Calculated properties

Formula & Space group & System & Method & Remark & Result \\
\hline
Ge (Fd-3m) doped with 0.781 at.% substitutional Pb (3.4×10²⁰ cm⁻³) & - & periodic array of neutral dopants, at the undoped r2SCAN lattice, no spin-orbit coupling, conduction band edge taken at L & HSE06 on r2SCAN geometries & not checked against measurements & position of the Γ conduction-band minimum relative to E_c before doping -0.041 eV; Δ(E_Γ − E_c) of the Γ conduction valley on doping 0.004 eV; E_Δ − E_CBM (undoped, valley at k = 0.81 k_X) 0.322 eV; dopant-induced change in the offset from the band edge of the conduction valley at 0.81 of the Γ–X line -0.003 eV \\
amorphous In-Ga-Zn oxide (In:Ga:Zn = 1:1:4) & - & O atom (bonded to 4 Zn at 1.95 to 2.05 Å), defect-free, quenched sample 6 & r²SCAN & such values missed their lab check; a learned potential made the glass & ¹⁷O quadrupolar coupling constant C_Q 2.22 MHz; quadrupolar asymmetry parameter η_Q 0.81 \\
substrate-free Hf0.5Zr0.5O2 film with a thickness of 6 cation layers, cut parallel to the (100) plane of the polar Pca21 crystal & - & polar axis c, Hf and Zr in alternate planes, with 1 × (O replaced by 2 Cl) on each face per 26 Å² cell & PBEsol on r2SCAN+rVV10 geometries & not checked against measurements; the bare film is only metastable & energy of the exchange reaction between the bare film and HCl, evolving H2O, per O replaced by 2 Cl (negative if exothermic) -0.906 eV \\
cubic rhodium aluminide (RhAl) & Pm-3m & Sn diffusion by exchange with a vacancy, starting from Sn on Rh's site and a vacancy of Rh, whose lowest pair has Sn moved to Al's site & RPBE on r2SCAN geometries & the same calculation in r2SCAN missed its lab check; may not be converged with the cell's size; an upper bound & activation energy of diffusion at a fixed vacancy concentration 2.73 eV \\
Ga2O3 in the amorphous phase & - & Ga atom (bonded to 5 O; 3.50 Å from the defect) at an O vacancy holding two H (charge +2; as one H on metal and a hydroxyl; the missing O was bonded to 3 Ga; nearest metals Ga at 1.7 Å, Ga at 2.1 Å, Ga at 2.9 Å, Ga at 3.3 Å and Ga at 3.4 Å) & LAK on r2SCAN geometries & such values missed their lab check; a learned potential made the glass & C_Q (e²qQ/h) of ⁷¹Ga 8.6 MHz \\
polar Pca2₁ Hf0.5Zr0.5O2 containing Ba on 3.12% of cation sites together with compensating O-site vacancies on 1.56% of O sites & - & clamped to the polar phase's (001) plane at 0% biaxial strain, in its own lowest orientation, one quasi-random Zr16Hf15BaO63 cell & GGA-PBEsol & not checked against measurements & energy difference from the polar Pca2_1 film, E − E_film(Pca2_1) 0.0 meV per formula unit \\
cubic Y$_2$O$_3$ & Ia-3, No. 206 & Mn substitutional on Y, on the Y site with 6 O neighbours at a mean 2.28 Å, net spin 4 μB at charge 0 and 5 μB at charge -1 & r²SCAN & the carrier changes its orbital on the way; such barriers missed their lab check, and real ones can be far lower & classical electron trapping barrier from configuration-coordinate potential energy curves, defect charge 0 before capture 0.10 eV; activation barrier for capture of an electron at charge 0, Marcus model 0.09 eV \\
amorphous In-Ga-O with In:Ga = 1:2 & - & O atom (bonded to 1 In and 2 Ga; 3.82 Å from the defect) at interstitial H (charge +1; as a hydroxyl; nearest metals Ga at 2.5 Å, Ga at 2.6 Å, Ga at 2.8 Å, Ga at 2.9 Å and In at 3.1 Å) & HSE06 on r2SCAN geometries & such values missed their lab check; a learned potential made the glass; includes a lasting rearrangement of the glass & ¹⁷O quadrupolar coupling constant C_Q 6.16 MHz \\
Hf(NH3)I3(ads) → HfI3(ads) + NH3(ads) on mixed-terminated (Hf/N) HfN(100) & - & - & RPBE//rev-vdW-DF2 & this method puts whole depositions too far uphill & reaction energy relative to isolated adsorbed species, without coadsorbate interactions 0.07 eV \\
gas-phase dissociative electron attachment e⁻ + SiMe3(NEtMe) → SiMe3⁻ + NEtMe & - & - & CCSD(T)//ωB97X-D3(BJ) & not checked against measurements & thermochemical threshold at 0 K 3.18 eV \\
(10-10) face of bare ruthenium & - & ordered monolayer of the phosphonic acid C12H27O3P (R-PO(OH)2 → RPO3H* + ½ H2, R = dodecyl), 3.49 molecules per nm², 2 per cell & optB88-vdW on rev-vdW-DF2 geometries & not checked against measurements; noisy by about 0.05 eV & substrate work function before coating 5.04 eV \\
NbB2 & P6/mmm & Ga on Nb's site & r²SCAN & not checked against measurements; the ideal crystal is unstable in this method & heat of solution of gallium (references: bulk Ga and bulk Nb) 4.44 eV \\
interstitial O near the Al2O3/Si(001) interface & - & 1.9 Å into the Si from interface 2, the lower (001) face of Si against Al2O3, bonded to 2 Si at charge 0, bonded to 2 Si at charge -2, Fermi level at the VBM of Si, against O2 molecules & HSE & one site in one model; includes a wider rearrangement of the stack; its rebonding leaves an atom further out short of a bond; not converged with the cell's size; its depth differs with its charge; not checked against measurements & formation energy (q = -2) -0.85 eV \\
interstitial C near the interface of SiO2 on 4H-SiC(11-20) & - & 6.3 Å into the 4H-SiC from interface 2, bonded to 1 C + 2 Si at charge +2, bonded to 1 C + 3 Si at charge -2 & r²SCAN & one site in one model; shallow levels aren't counted & most stable defect charge state at the valence-band edge of 4H-SiC 2 e; most stable charge state when E_F lies at the CBM of 4H-SiC -2 e \\
pristine InAs(110) & - & recoil ejection of As from the surface, kick along the outward normal to the As atom, which has 3 As-In bonds to the surface and is outermost, 1.57 nm² cell at 0 K, one trajectory after a recoil of 6.863 eV & r2SCAN molecular dynamics & - & magnetization integrated over the atomic spheres of the As at 13.93 fs 0.00 μ_B; magnetization integrated over the atomic spheres of the As at 25.8 fs 0.00 μ_B; magnetization integrated over the atomic spheres of the As at 42.39 fs 0.32 μ_B; magnetization integrated over the atomic spheres of the As at 62.58 fs 0.90 μ_B; magnetization integrated over the atomic spheres of the As at 86.14 fs 1.05 μ_B; magnetization integrated over the atomic spheres of the As at 112.88 fs 1.12 μ_B \\
gaseous ZnFBr & - & name: bromofluorozinc & binary-encounter-Bethe (BEB) theory on G0W0 levels//ωB97X-D3(BJ) & not checked against measurements & total ionisation cross section σ_ion for 100 eV electrons 7.82 Å²; total ionisation cross section σ_ion for 200 eV electrons 6.72 Å²; total ionisation cross section σ_ion for 500 eV electrons 4.37 Å²; total ionisation cross section σ_ion for 1000 eV electrons 2.81 Å² \\